First-principles data

According to r2SCAN, of the electrons alone, Tl<sub>2</sub>HgSnSe<sub>4</sub> (I-42m, tetragonal) has a Δn of 0.233 and a refr. index of 3.045.
At the r2SCAN level, NaLiAgSn (F-43m, cubic) shows a theoretical density of 5.33 g/cm^3, an atomisation energy per atom of 2.41 eV per atom and a N(E<sub>F</sub>) of 0.322 per eV per atom.
According to r2SCAN+rVV10, averaged at 300 K, V<sub>3</sub>OBr<sub>6</sub> (C2/m, monoclinic) has an average hole effective mass of 5.97 m0.
According to r2SCAN, AcB<sub>6</sub> (Im-3m, cubic) has a second-largest principal plasma energy ħω_p as a fraction of the largest of 1.
According to r2SCAN+rVV10, K<sub>2</sub>InSb<sub>2</sub> (C2/m, monoclinic) has a net spin moment of 0.00 Bohr magnetons per atom.
According to HSE06, β-Ga<sub>2</sub>O<sub>3</sub> has a net spin moment of 0.00 Bohr magnetons per atom.
At the r2SCAN+rVV10 level, LiBe<sub>2</sub>F<sub>5</sub> (C2, monoclinic) shows a V/N of 11.2 A^3/atom.
According to r2SCAN, Ag<sub>3</sub>TaTe<sub>4</sub> (P-43m, cubic) has a net spin moment of 0.00 Bohr magnetons per atom.